DFT results

formula; system; method; remark; relative energy (wurtzite phase = 0) [meV per formula unit]
layered hexagonal (held flat) AlN with In on 33.3% of the cation sites; stress-free, one quasi-random Al32In16N48 cell; DFT (PBEsol); not checked against measurements; 317.5
sphalerite-structure GaN:Lu (41.7 at.% of cations); stress-free, one quasi-random Ga28Lu20N48 cell; HSE06 on r²SCAN+rVV10 geometries; not checked against measurements; 80.3
Zn-Si co-doped h-BN-like GaN (4.17% Zn, 4.17% Si of cation sites), constrained to be planar; stress-free, one quasi-random Ga44Zn2Si2N48 cell; DFT (PBEsol); not checked against measurements; 460.6
B3-type Al0.75Sc0.25N:Zr with cation-site occupancies of 6.25% Zr and 2.08% compensating vacancies; stress-free, one quasi-random Al32Sc12Zr3N48 cell; HSE06 on r²SCAN+rVV10 geometries; not checked against measurements; 141.0
layered hexagonal (held flat) Al0.67Sc0.33N with Be on 2.08% of the cation sites and O on 2.08% of the anion sites; stress-free, one quasi-random Al31Sc16BeN47O cell; DFT (PBEsol); not checked against measurements; 48.0